DFT results

At the HSE06 hybrid DFT level, an interstitial N₂ molecule in a-GaZnO with Ga:Zn = 1:5 (cavity-adjacent position occupied in the 0 charge state by molecular N₂, both N atoms uncoordinated by metal, εF at the CBM, chemical potential taken from N₂ gas) (remark: a learned potential made the glass; not checked against measurements; without dispersion; one site in one model) shows a formation energy in charge state 0 of 1.43 eV.
According to optB88-vdW//rev-vdW-DF2, CH₂C(ads) on Ru(101̄5) (remark: the same calculation in rev-vdW-DF2 missed its lab check) has a formation energy with CH₄(g) and H₂(g) as reference states of 1.27 eV.
At the DD-PBE0 level, oxygen vacancy in amorphous indium–zinc oxide (In:Zn atomic ratio 1:2) (site-averaged, EF at the CBM, relative to ½O₂) (remark: a learned potential made the glass; not checked against measurements) shows a formation energy in charge state +2 of 3.28 eV.
At the HSE06 (relaxed in HSE06) level, substitutional F at the O site in a-InGaZnO with In:Ga:Zn = 1:2:1 (at an O site originally bonded to Ga at 1.83 Å, Zn at 1.91 Å, Ga at 1.97 Å, Fermi level at the conduction band minimum, against ½F2 and ½O2) (remark: a learned potential made the glass; not checked against measurements; one site in one model; may include the glass's own relaxation; the ion has left its site, so it's more like an interstitial near a neutral vacancy) shows a formation energy in charge state -1 of 0.31 eV.
According to RPBE//rev-vdW-DF2, cyclo[C(CCH₃)CCHCHCH]* on Ni/Si-terminated NiSi(111) (remark: the same calculation in rev-vdW-DF2 missed its lab check) has a formation energy with CH₄(g) and H₂(g) as reference states of 8.96 eV.
At the optB88-vdW//rev-vdW-DF2 level, CH₃CHC surface species on a NiSi₂(111) slab with silicon termination (remark: the same calculation in rev-vdW-DF2 missed its lab check) shows a formation energy with CH₄(g) and H₂(g) as reference states of 3.23 eV.
According to HISS, missing O atom near the interface of amorphous HfO₂ with amorphous In₃GaZn₂O₈ (site with 1 Hf, 2 In and 1 Zn neighbors in amorphous In₃GaZn₂O₈, 1.6 Å away from interface 2, electron chemical potential at the a-In₃GaZn₂O₈ VBM, with respect to O₂ molecules) (remark: one site in one model; includes a wider rearrangement of the stack; a lower structure may be missing; not checked against measurements) has a defect formation energy in charge state +2 of -2.59 eV.
At the RPBE//rev-vdW-DF2 level, CH3C(N)NC(CH2)CH2 adsorbed on Cu(111) (remark: the same calculation in rev-vdW-DF2 missed its lab check) shows a formation energy E_f with respect to gaseous CH₄, NH₃ and H₂ of 8.89 eV.
At the r2SCAN meta-GGA level, molecular N₂ trapped interstitially in an amorphous In/Ga/Zn oxide, In:Ga:Zn = 5:1:6 (at a site beside a void where it rests at charge 0 as an N2 molecule, with N bonded to Zn at 2.13 Å, and N bonded to In at 2.56 Å, Fermi level at the conduction band minimum, against N2 gas) (remark: a learned potential made the glass; not checked against measurements; without dispersion; one site in one model) shows a formation energy in charge state 0 of 0.97 eV.
At the rev-vdW-DF2 level, MoI2 adsorbed on Si-terminated Mo5Si3(110) (remark: this method missed its lab check) shows a formation energy E_f with respect to solid molybdenum and gaseous HI and H₂ of -3.54 eV.
At the HSE06 hybrid DFT level, molecular O₂ trapped interstitially in an amorphous In/Ga/Zn oxide, In:Ga:Zn = 1:3:2 (vs. gas-phase O₂, Fermi level set to the CB edge, site by a void, relaxed structure for q = 0: triplet O₂, zero metal coordination on each O) (remark: a learned potential made the glass; not checked against measurements, and a related check on crystals missed; without dispersion; one site in one model) shows a formation energy in charge state 0 of 0.80 eV, a formation energy in charge state -1 of 0.37 eV and a formation energy in charge state -2 of -0.12 eV.
At the optB88-vdW//rev-vdW-DF2 level, Ta(CH₃)Cl₂ surface species on a TaSi₂(101̄2) slab with silicon termination (remark: the same calculation in rev-vdW-DF2 missed its lab check; the surface itself rearranges) shows a formation energy relative to Ta(s), CH₄(g), HCl(g) and H₂(g) of -2.64 eV.
According to HISS, molecular O₂ trapped interstitially in an amorphous In/Ga/Zn oxide, In:Ga:Zn = 1:4:1 (vs. gas-phase O₂, Fermi level set to the CB edge, site by a void, relaxed structure for q = 0: triplet O₂, zero metal coordination on each O) (remark: a learned potential made the glass; not checked against measurements, and a related check on crystals missed; without dispersion; one site in one model) has a formation energy in charge state 0 of 0.45 eV, a formation energy in charge state -1 of -0.14 eV and a formation energy in charge state -2 of -0.85 eV.
At the r2SCAN+rVV10//rev-vdW-DF2 level, atomic O adsorbed on Al/Ni-terminated NiAl(110) (remark: the same calculation in rev-vdW-DF2 missed its lab check) shows a formation energy with H₂O(g) and H₂(g) as reference states of -0.83 eV.
At the optB88-vdW//rev-vdW-DF2 level, SiClCH₃ surface species on a CoSi₂(111) slab with silicon termination (remark: the same calculation in rev-vdW-DF2 missed its lab check) shows a formation energy with CH₄(g), SiH₄(g), HCl(g) and H₂(g) as reference species of -1.47 eV.
At the HSE06 hybrid DFT level, interstitial O in amorphous Ga-Zn oxide (Ga:Zn = 2:1) (at a site where it rests at charge 0 as a peroxide ion, with O bonded to Zn at 1.94 Å, Ga at 2.20 Å, and O bonded to Ga at 1.90 Å, Zn at 2.00 Å, Fermi level at the conduction band minimum, against ½O2) (remark: a learned potential made the glass; not checked against measurements, and a related check on crystals missed; one site in one model) shows a formation energy in charge state 0 of 1.08 eV and a formation energy in charge state -2 of -1.47 eV.
According to r2SCAN+rVV10//rev-vdW-DF2, RhF on Si-precovered Rh(111) (15.9 Si/nm²) (supercell area of 1.01 nm²) (remark: the same calculation in rev-vdW-DF2 missed its lab check on clean surfaces; the slab's lower magnetic state isn't used) has a formation energy E_f with respect to solid rhodium and gaseous HF and H₂ of -0.83 eV and an adsorption energy relative to that on the clean surface (positive = destabilized) of -1.85 eV.
At the HSE06 hybrid DFT level, N on O's site in amorphous In-Ga-Zn oxide (In:Ga:Zn = 4:1:1) (at an O site originally bonded to Ga at 1.98 Å, Zn at 2.05 Å, In at 2.11 Å, In at 2.21 Å, Fermi level at the conduction band minimum, against ½N2 and ½O2) (remark: a learned potential made the glass; not checked against measurements, and a related check on crystals missed; one site in one model; may include the glass's own relaxation; includes a lasting rearrangement of the glass) shows a formation energy in charge state +1 of 5.06 eV.
According to HSE06 hybrid DFT, H interstitial in amorphous In-Ga-Zn-O (In:Ga:Zn = 4:2:3) (site-averaged, EF at the CBM, relative to ½H₂) (remark: a learned potential made the glass; not checked against measurements; some of its traps are shallow in r2SCAN, and may ionise in a larger cell) has a formation energy in charge state -1 of 0.74 eV.
At the optB88-vdW//rev-vdW-DF2 level, Cp adsorbed on Si/Ti-terminated C54-TiSi2(131) (axes a < b < c) (remark: the same calculation in rev-vdW-DF2 missed its lab check) shows a formation energy with CH₄(g) and H₂(g) as reference states of 3.80 eV.
According to RPBE on r2SCAN geometries, a neutral N monovacancy in TiAlN₂ (No. 141) (atomically ordered alloy) (remark: not checked against measurements) has a formation energy relative to N₂ of 3.10 eV.
At the DD-PBE0 level, molecular O₂ trapped interstitially in an amorphous In/Ga/Zn oxide, In:Ga:Zn = 1:1:4 (mean over positions adjacent to cavities, electron chemical potential at the CBM, measured from O₂ gas) (remark: a learned potential made the glass; not checked against measurements, and a related check on crystals missed; without dispersion) shows a formation energy in charge state 0 of 1.00 eV, a formation energy in charge state -1 of -0.25 eV and a formation energy in charge state -2 of -0.99 eV.
According to rev-vdW-DF2, Ir(C₂H₄)(acac)/Ir(211) (acac: acetylacetonate) (remark: this method missed its lab check) has a formation energy relative to Ir(s), CH₄(g), H₂O(g) and H₂(g) of 4.60 eV.
At the optB88-vdW//rev-vdW-DF2 level, Al(CH3)2Cp adsorbed on Al/Co-terminated CoAl(110) (remark: the same calculation in rev-vdW-DF2 missed its lab check; some starts fell apart, so it may be short-lived) shows a formation energy (against Al(CH3)2Cp(g)) of -1.55 eV and a formation energy E_f with respect to solid aluminum and gaseous CH₄ and H₂ of 5.29 eV.